formula, space group, case, functional, remark, m_e* [m₀], measured
ZrSSe, -, "2D slab, in-plane strain: -0.8%, biaxial", WC, -, 0.37, -
Be5HgTe6, Cm, -, SCAN, -, 0.32, -
GaLuO3, Cm, -, PBE+D3, "doubtful: the cells may differ in a second way, such as a distortion that only some of them made, so their differences needn't come from the stated change", 0.33, -
silica, Fd-3m, "+3.6% strain along [001], no Poisson relaxation", GLLB-SC, -, 0.61, "SiO2 (amorphous): electron mass 0.5 m_e (film, tunnelling effective mass, thermally grown thin oxide, Fowler-Nordheim tunnelling)"
Cd3MgS2Te2, P3m1, -, PBE, doubtful: the gap is so narrow that the bands may be inverted, 0.08, -
GeHfO2S, P4/mmm, -, r2SCAN, -, 0.18, -
Al2BiGa5O12, R3, -, PBEsol, -, 0.47, -
ScAlN2, P-4m2, -, PBE, -, 0.64, -
HgZn4Te5, I-4, -, PBE, -, 0.06, -
chalcopyrite cadmium silicon arsenide, -, -, PBE+D2, -, 0.04, -
AlBNP, P-6m2, -, mBJ, -, 0.31, -
HfAsI, P3m1, -, GLLB-SC, -, 0.49, -